Simulation summary

r²SCAN+rVV10 gives orthorhombic Na₂Te₃ (space group Immm) a net magnetization of 0.00 μ_B/atom.

DFT (r2SCAN) predicts that ReRhPt (space group Imm2) has a net magnetization of 0.00 μ_B/atom.

optB86b-vdW predicts that GeAs (space group P2/m) has a net magnetization of 0.00 μ_B/atom.

DFT (r2SCAN) predicts that monoclinic Sb₂O₂(CO₃) (space group Pc) has a net magnetization of 0.00 μ_B/atom.

DFT-PBE predicts that tetragonal Ta₂W₅Ru (space group P4/mmm) has a net magnetization of 0.00 μ_B/atom.

hybrid DFT (HSE06) gives stannite Cu₂HgSiTe₄ (space group I4̄2m) a net magnetization of 0.00 μ_B/atom.

r²SCAN+rVV10 predicts that SrCaAg2P2 (space group P-3m1) has a net magnetization of 0.00 μ_B/atom.

DFT (r2SCAN) predicts that cubic La₃ThO₄F₅ (space group P4̄3m) has a net magnetization of 0.00 μ_B/atom.

r²SCAN+rVV10 predicts that cubic Rb₃RhF₆ (space group Fm3̄m) has a net magnetization of 0.00 μ_B/atom.

DFT (r2SCAN) gives tetragonal LaZr₂Os₅Ir (space group I4mm) (remark: the magnetic order is undecided) a net magnetization of 0.07 μ_B/atom.

DFT (r2SCAN) predicts that rhombohedral Lu₄Nb₂O₁₁ (space group R32) has a net magnetization of 0.00 μ_B/atom.

DFT (r2SCAN) gives Ba2PtBi2 (space group Imm2) a net magnetization of 0.00 μ_B/atom.

r²SCAN+D4 predicts that orthorhombic ZrGeTe₄ (space group Cmc2₁) has a net magnetization of 0.00 μ_B/atom.

r²SCAN+rVV10 gives tetragonal CrSe (space group P4₂/mmc) a net magnetization of 2.00 μ_B/atom.

r²SCAN+rVV10 predicts that hexagonal BaAu₂ (space group P6/mmm) has a net magnetization of 0.00 μ_B/atom.

r²SCAN+rVV10 predicts that rhombohedral Cr(SH)S (space group R3m) has a net magnetization of 0.00 μ_B/atom.